DFT results

AlCl3 [C2/m], sheet, 3 layers by r2SCAN+rVV10 => computed band gap 5.92 eV